First-principles data

| compound | symmetry | system | method | remark | result |
|---|---|---|---|---|---|
| [Cu(C₃H₆NO₃)(H₂O)₄]⁺ dissolved in water | - | octahedral, doublet, ligand bound by 1 amine N and 1 carboxyl O, protonated at alcohol O; ligand, in any protonation state: L-serinate | ωB97M-V/SMD//B3LYP-D4 with no outer waters | - | Cu–O(carboxyl) Wiberg bond index 0.24; WBI of the Cu–N bond to the ligand's amino group 0.26; smallest Cu–O(water) Wiberg bond index (WBI) 0.06; largest Wiberg index between copper and any aqua ligand 0.15 |
| InGaZnO₄ (amorphous, quench rate = 270 K/ps) | - | O atom (bonded to 1 In, 1 Ga and 2 Zn at 1.84 to 2.46 Å), defect-free, quenched sample 2 | LAK on r2SCAN geometries | such values missed their lab check; a learned potential made the glass | ¹⁷O QCC (C_Q) 2.72 MHz |
| metathesis reaction IrF₆ + Al(CH₃)₃ → Ir(CH₃)F₅ + Al(CH₃)₂F in the gas phase | - | - | ωB97X-D3(BJ) | - | transition-state entropy at 298 K and 1 bar (relative to the separated reactants, quartet path, step 2 of 2) -144.5 J/(mol K); zero-point contribution to the transition-state enthalpy (relative to the separated reactants, quartet path, step 2 of 2) 0.8 kJ/mol |
| the gas-phase dissociative ionization e⁻ + AlMe2(OCH2CF3) → AlMe(OCH2CF3)⁺ (rearranged) + CH3 + 2 e⁻ | - | - | PBE0-D3(BJ)//ωB97X-D3(BJ) | not checked against measurements | thermodynamic threshold energy at 0 K 9.58 eV |
| gas-phase insertion reaction of SiF₂ with Al(CH₃)₂Cl giving Al(SiClF₂)(CH₃)₂ | - | - | ωB97X-D3(BJ) | - | charge on the aluminum centre in the product by Hirshfeld partitioning 0.53 e; charge on the silicon centre in the product by Hirshfeld partitioning 0.33 e |
| gas-phase reaction SiH3(SiCl3) → SiH3 + SiCl3 | - | - | ωB97M-V//PBE0-D3(BJ) | - | bond dissociation enthalpy at 298 K 328.2 kJ/mol; Gibbs free energy change of the reaction at 298 K and 1 bar 279 kJ/mol; Gibbs free energy change of the reaction at 500 K and 1 bar 245 kJ/mol; Gibbs free energy change of the reaction at 700 K and 1 bar 212 kJ/mol |
| gaseous Si2H4⁻ | - | doublet, anion of: disilene | ωB97X-D3(BJ) | - | zero-point energy 0.796 eV; min. harmonic vib. freq. 202 cm^-1; maximum harmonic wavenumber ν̃_max 2052 cm^-1 |
| CuAl2 | I4/mcm | off-center Hf on Cu's site | DFT-r2SCAN | a host atom left its site as it relaxed; may depend on the cell's size | ΔV_rel, 192-site supercell 19.8 Å³; separation between the defect atom and its nearest Cu neighbour 2.60 angstrom; Δr(Hf), displacement of the defect atom from the site centre 0.77 angstrom |
| the gas-phase dissociation TiEt → Ti + C2H5 | - | - | ωB97M-V//ωB97X-D3(BJ) | not checked against measurements; a ground state's spin is unsure | ΔE_diss(0 K) 1.81 eV |
| Co(CO)₃(NO) on the Si(100)-(2×1):Cl surface, one Cl on every dimer atom | - | coverage 0.85 per nm², intact | r2SCAN+rVV10 | - | energy cost of deforming the surface to its adsorbed geometry 0.00 eV; distortion energy of the adsorbate, E_dist,ads 0.00 eV; interaction term of the adsorption energy, with adsorbate and surface in their deformed geometries -0.32 eV; nonlocal vdW term of the adsorption energy -0.22 eV |
| a-In–Ga–Zn–O with cation ratio In:Ga:Zn = 3:1:2 | - | Zn atom (bonded to 4 O at 1.93 to 2.12 Å), defect-free, quenched sample 2 | HSE06 on r2SCAN geometries | such values missed their lab check; a learned potential made the glass; the sign means little, as η is near 1 | nuclear quadrupole coupling constant C_Q of ⁶⁷Zn 20.1 MHz |
| gas-phase reaction Ge(NMe2)3(OH) → Ge(NMe2)3 + OH | - | - | PBE0-D3(BJ) | not checked against measurements | bond dissociation enthalpy at 298 K 409.1 kJ/mol; ΔS_rxn at 298 K and 1 bar 151 J/(mol K) |
| one Na atom dissolved in the fluorosilicate dielectric (SiOF) with 7% F | - | Fermi level at mid-gap | DD-PBE0 on r2SCAN geometries | not checked against measurements; the glass is a bond-switching model | lowest-energy charge state 1 e |
| aqueous cleavage of the Si-O bond of Si(OH)2-O in the ring Si(OH)2O(SiH2O)3 (a cluster model of SiO2) by H3PO4 | - | 3 further explicit waters, etchant at 1 mol/L, associative path | r2SCAN-D4/SMD//B3LYP-D4 | this method missed its lab check; in ωB97M-V/SMD it lies below a neighboring minimum, so is no barrier from that side | Gibbs free energy of TS3 (Si-O bond cleavage) relative to the separated reactants at 25 °C 62.7 kJ/mol |
| Pt₂Al₃ | P3̄m1 | substitutional Pt on the Al sublattice paired with a single Al vacancy | DFT-PBEsol | not checked against measurements; its lowest form is 2 × Al vacancy plus Pt interstitial | binding energy of the complex (> 0 is attractive) for 2 × Al vacancy and Pt interstitial 0.72 eV |
| SiCl(CH₃)₃(ads) on Ru(0001) | - | - | detailed balance with unit sticking on r2SCAN+rVV10//rev-vdW-DF2 | the same calculation in rev-vdW-DF2 missed its lab check on binding energies | log10 of the rate constant for desorption in s⁻¹ at 200 °C 7.1; log10 of the rate constant for desorption in s⁻¹ at 300 °C 8.6; log10 of the rate constant for desorption in s⁻¹ at 400 °C 9.6 |
| gas-phase ion-pair formation e⁻ + GaMe → Ga⁺ + CH3⁻ + e⁻ | - | - | ωB97M-V//ωB97X-D3(BJ) | not checked against measurements | thermodynamic threshold energy at 0 K 8.53 eV |
| loss of one H atom from adsorbed CH₂NC to the Ir(111) surface, leaving CHNC* and H* | - | - | harmonic transition-state theory on r2SCAN+rVV10//rev-vdW-DF2 | the same calculation in rev-vdW-DF2 missed its lab check on barriers | log10 of the forward rate constant in s⁻¹ at 200 °C 5.7; log10 of the forward rate constant in s⁻¹ at 300 °C 6.8; log10 of the forward rate constant in s⁻¹ at 400 °C 7.5; common logarithm of the rate constant of the back reaction in s⁻¹ per site, at 300 °C and unit coverages 6.8 |
| an isolated pair of neutral Cd and Sn atoms | - | lowest electronic state found, relative to the separate atoms | scalar-relativistic PBE0 | not checked against measurements | pair potential V(r) at r = 0.8 Å 671.5 eV; pair potential V(r) at r = 0.9 Å 423.9 eV; pair potential V(r) at r = 1 Å 275.7 eV; pair potential V(r) at r = 1.1 Å 181.2 eV; pair potential V(r) at r = 1.2 Å 117.0 eV; pair potential V(r) at r = 1.3 Å 75.60 eV |
| amorphous SiO₂ (densified) | - | one H2O molecule, at one cell's bottleneck, in a ring of 7 Si and 7 O atoms, centred 2.16 Å from the nearest atom of the undisturbed glass, closest contact H to O 1.87 Å, at the transition state | r2SCAN+rVV10 | the glass is a bond-switching model; a lower path may be missing | 7th highest harmonic frequency from the guest-only partial Hessian 290 cm^-1; 8th highest harmonic frequency from the guest-only partial Hessian 240 cm^-1 |
| AlAs | - | F_{As}, neutral, F relaxed off the site, like an interstitial beside a vacancy | DFT-r2SCAN | - | on-site force constant of F along the softest direction 2.5 eV/Å²; on-site IFC of F (intermediate axis) 3.1 eV/Å²; largest eigenvalue of the on-site force-constant matrix of F 10.0 eV/Å² |
| amorphous In-Ga-Zn oxide (In:Ga:Zn = 1:3:6) | - | In atom (neighbours O at 2.15, 2.18, 2.18, 2.18, 2.27 and 2.42 Å; nearest metal Zn at 3.14 Å; 2.69 Å from the defect) at interstitial H (charge +1; as a hydroxyl; nearest metals Zn at 2.5 Å, Zn at 2.7 Å, In at 2.7 Å, Zn at 2.7 Å and Ga at 2.8 Å) | LAK ΔSCF on r2SCAN geometries | not checked against measurements; a learned potential made the glass; includes a lasting rearrangement of the glass; without the cell's charged background, about 0.2 eV higher per unit of positive charge | In 3d core-level binding energy shift relative to the In average in the defect-free film 0.71 eV |
| orthorhombic antipolar polymorph of HfO₂ with Pbca symmetry | - | clamped to the polar phase's (011) plane at 0% biaxial strain, in its own lowest orientation | r2SCAN+rVV10 | - | effective coordination number of Hf 6.9; mean bond distance of Hf to its bonded neighbours 2.136 angstrom; effective coordination number of O 3.5; mean bond distance of O to its bonded neighbours 2.134 angstrom |
| intact In–O bond near the amorphous HfO₂/amorphous In₂O₃ interface | - | 0.5 Å into the amorphous In2O3 from interface 1, total charge 0, reaction: among the atoms of In-O + H2, a step that breaks In-O, In-O, In-O, In-O, In-O, In-O and H-H and forms In-O, In-O, In-O, In-H, In-H, In-O, In-O, In-O and O-H | HISS | one path at one site in one model; a more direct path may be much lower; may include a change elsewhere in the stack; not checked against measurements | saddle-point energy relative to the neutral site and H₂ at infinite separation 2.00 eV |
| C | Fd-3m | Nb on C's site | r2SCAN with HSE06 band edges | less sure for a partly filled d or f shell; the host's gap may be too narrow | (+/0) charge transition level above the VBM 2.53 eV; (+/0) charge transition level below the CBM 2.77 eV |
| neon–potassium neutral-atom pair in isolation | - | lowest electronic state found, head-on collision, by centre-of-mass energy | scalar-relativistic ωB97M-V | not checked against measurements | closest-approach distance at 1000 eV 0.3843 angstrom; closest-approach distance at 3000 eV 0.234 angstrom |
| GaAs | - | Wᵢ, in its lowest form at each charge | DFT-HSE06 | - | defect relaxation volume in charge state +2 at EF = E_VBM 12.2 Å³; V_rel (q = +2, EF = CBM) 49.7 Å³; gradient of formation energy against tensile biaxial strain, (001) plane, charge +2, p-type limit (EF at VBM) -63 meV/%; strain sensitivity of the defect formation energy under [110] uniaxial tensile stress, signed minimum over orientations (q = +2, Fermi level at VBM) -36 meV/%; max. dE_f/dε over orientations (uniaxial stress ∥ [110], tensile ε > 0, q = +2, EF = E_VBM) -25 meV/% |
| a-Al₂O₃ with a surface OH coverage of 7.2 per nm² | - | reaction O-H* + MoCp2H2 → O-MoH2(C5H5)* + CpH (MoCp2H2 = bis(cyclopentadienyl)dihydridomolybdenum) at a full inhibitor layer of acetic acid (bound by AcOH + OH* → C2H3O2* + H2O; 5.4 per nm²), 1.11 nm² cell | ωB97M-V//r2SCAN+rVV10 | not checked against measurements; one patch of a glass that a learned potential made; the reference layer relaxed to a lower form; the slab has a lower form | ΔETS (vs. separated reactants) 3.81 eV; activation energy from the adsorbed state 4.55 eV; ΔETS = ETS(with inhibitor) − ETS(without inhibitor), best site on each surface 2.87 eV; ΔE, separated reactants → adsorbed products 2.25 eV; reaction energy between isolated reactants and isolated products 2.99 eV |
| β-Si₃N₄ | P6₃/m | C_{Si}–C_{Si} complex, charge -2, Cs symmetry, local vibrational mode: the 3rd highest of 3 found about its light atoms, in a phonon gap | DFT-r2SCAN | its lab check passed, but had no case like this; further local modes may be missing; may lie within the host's longitudinal optical band | mode frequency (harmonic) 769 cm^-1; harmonic frequency calculated in the 84-atom host supercell with one k-point 761 cm^-1; harmonic vibrational frequency with carbon-13 substituted for both of the defect's carbon-12 atoms 762 cm^-1 |
| reaction NiCp2* → Ni(Cp)* + (Cp)* on Ni/Si-terminated NiSi(111) precovered with 2.6 Si per nm² | - | 1.54 nm² cell | harmonic transition-state theory on rev-vdW-DF2 | this method missed its lab check on clean surfaces' barriers; the path may rise further; only an estimate, as no saddle converged; may be too fast, as any rise to the separated fragments isn't counted | log10 of the forward rate constant in s⁻¹ at 200 °C -2.8; log10 of the forward rate constant in s⁻¹ at 300 °C 0.0; log10 of the forward rate constant in s⁻¹ at 400 °C 2.0; reactive sticking coefficient at 300 °C (log10) -5.1 |
| a-In-Ga-O (In:Ga = 1:5) containing an O_i defect | - | at a site where it rests at charge 0 as a peroxide ion, with O bonded to Ga at 2.00 Å, Ga at 2.02 Å, and O bonded to Ga at 1.86 Å, In at 2.52 Å, Fermi level at the conduction band minimum, against ½O2 | HSE06 (relaxed in HSE06) | a learned potential made the glass; not checked against measurements, and a related check on crystals missed; one site in one model | energy of formation for charge state 0 0.97 eV; energy of formation for charge state -1 0.24 eV; energy of formation for charge state -2 -1.53 eV |
| gas-phase reaction Ru(cyclo[CHCHCHCHN])(EtCp) + Si(OH)(NH2)3 → Ru(cyclo[CHCHCHCHN])(OSi(NH2)3) + EtCpH | - | second reactant: a molecular model of a silanol on nitride; surface modeled: silicon nitride; EtCpH: 1-ethylcyclopentadiene | ωB97M-V//ωB97X-D3(BJ) | not checked against measurements; the new group bends back onto the metal, which a surface may not allow | 298 K reaction enthalpy 200.9 kJ/mol; Gibbs free energy of the products relative to the reactants at 100 °C and 1 bar 197.6 kJ/mol; Gibbs free energy of the products relative to the reactants at 200 °C and 1 bar 197.4 kJ/mol; Gibbs free energy of the products relative to the reactants at 300 °C and 1 bar 197.5 kJ/mol; Gibbs free energy of the products relative to the reactants at 400 °C and 1 bar 197.7 kJ/mol |